## monoclinic hafnia, O-site S (S_O), charge -1, spin 1/2, on the O site with 3 Hf at a mean 2.08 Å, about C1 symmetry, nucleus: Hf with 6 O at 2.14 to 2.26 Å and 1 S at 2.39 Å, with the most spin
PBEsol on HSE06 geometries results
remark: hardly checked against measurements for such a metal; the orbital term is left out, and may be large; the isotropic part lacks core polarization
Hf-177 isotropic HFCC: -4.66 MHz
¹⁷⁷Hf dipolar HFC A_dip (A∥ = A_iso + 2A_dip): 5.59 MHz